Task: estimate the HSE06 on r2SCAN geometries result for an O atom (bonded to 3 In and 1 Ga; 2.83 Å from the defect) at interstitial H (charge +1; as a hydroxyl; nearest metals Zn at 2.5 Å, Zn at 2.5 Å, In at 2.8 Å, In at 2.8 Å and Ga at 2.9 Å) in low-density amorphous InGaZnO4 (5.24 g/cm³) (remark: such values missed their lab check; a learned potential made the glass; includes a lasting rearrangement of the glass).
Answer: quadrupole coupling C_Q of ¹⁷O -1.47 MHz